{"formula": "cubic GaN (110) grown on monoclinic Ga2O3 (100)", "xc": "r²SCAN+rVV10 with HSE06 band edges", "valence band step from Ga2O3 to GaN [eV]": 2.22, "conduction band step from Ga2O3 to GaN [eV]": 1.06, "measured": "the interface of GaN with Ga2O3: valence band offset 1.4 eV (GaN's edge is the higher, polycrystalline Ga2O3, by oxidation, XPS Kraut method), conduction band offset 0.3 eV (Ga2O3's edge is the higher, electron-beam evaporated Ga2O3, XPS)"}
{"formula": "K (110) deposited on GdGaO3 (100)", "xc": "r²SCAN+rVV10 with HSE06 band edges", "remark": "this method failed a lab check: a barrier's change between two metals on one substrate; 4f levels left out", "n-type SBH [eV]": 1.18, "p-type SBH [eV]": 4.64}
{"formula": "SrO (100) covered by Sr3GeO (010)", "xc": "r²SCAN+rVV10", "work of separation W_sep [J/m2]": 0.877, "minimum interfacial distance [Å]": 2.37, "interface dipole potential [eV]": 0.942}
{"formula": "cubic GeTe (100) grown on MoSe2 (0001)", "xc": "r²SCAN+rVV10 with HSE06 band edges", "valence band step from MoSe2 to GeTe [eV]": 0.948, "conduction band step from MoSe2 to GeTe [eV]": -0.172}
{"formula": "Ba2Nb5O9 (001) covered by Ta5B6 (010), coincidence cell 2", "xc": "r²SCAN+rVV10", "minimum interfacial distance [Å]": 2.18}
{"formula": "P-3m1 PtSe2(0001) on R-3m NaTlO2(10-14)", "xc": "r²SCAN+rVV10", "minimum interfacial distance [Å]": 3.02, "interface dipole potential [eV]": 0.216}
{"formula": "CaTl/Al2O3 interface", "xc": "r2SCAN", "remark": "a learned potential made the glass", "vacuum work function of the electrode cleaved from the insulator [eV]": 2.71, "ideal work of separation with unrelaxed surfaces [J/m2]": 2.19}
{"formula": "NaH (100) covered by cubic ZnS (100)", "xc": "r²SCAN+rVV10", "work of separation W_sep [J/m2]": 0.713, "minimum interfacial distance [Å]": 1.65, "interface dipole potential [eV]": 1.85}
{"formula": "rhombohedral LaAlO3 (11-20) covered by TaAs2 (100)", "xc": "r²SCAN+rVV10", "minimum interfacial distance [Å]": 1.98, "interface dipole potential [eV]": 0.966}
{"formula": "body-centered cubic W (110) covered by LaBi (100)", "xc": "r²SCAN+rVV10", "work of separation W_sep [J/m2]": 2.22, "minimum interfacial distance [Å]": 2.88, "contact potential V_c [eV]": -1.26}
{"formula": "KAgO (110) covered by YSF (0001)", "xc": "r²SCAN+rVV10", "work of separation W_sep [J/m2]": 0.968, "minimum interfacial distance [Å]": 2.15, "interface dipole potential [eV]": 3.25}
{"formula": "Au3Pd13", "sg": "Amm2", "xc": "r2SCAN", "mean atomic volume [Å^3/atom]": 15.4}
{"formula": "NaO (10-10) covered by Ni (110)", "xc": "r²SCAN+rVV10", "remark": "this method failed a lab check: work of separation", "work of separation W_sep [J/m2]": 3.37}
{"formula": "Cu2SiSe3 (010) covered by body-centered cubic W (110), coincidence cell 2", "xc": "r²SCAN+rVV10", "remark": "this method failed a lab check: work of separation", "work of separation W_sep [J/m2]": 2.84}
{"formula": "junction between InAlP (In fraction 0.25) and InAlP (In fraction 0.75) (substrate: GaAs(001))", "xc": "HSE06 + SOC", "conduction band step from In0.25Al0.75P to In0.75Al0.25P [eV]": 0.242, "valence band step from In0.75Al0.25P to In0.25Al0.75P [eV]": -0.288, "computed bandgap of In0.25Al0.75P [eV]": 2.05, "computed bandgap of In0.75Al0.25P [eV]": 2.00}
{"formula": "Ga2MgSc2", "sg": "P4/mbm", "case": "partner: GaN(10-10), face: (2 1 1)", "xc": "r²SCAN with HSE06's edges", "n-type Schottky barrier height on GaN(10−10) (r2SCAN with HSE06 band edges) [eV]": 0.77, "Schottky barrier height for holes φ_Bp at the GaN(10−10) contact, calculated with r2SCAN and HSE06 band-edge positions [eV]": 2.43}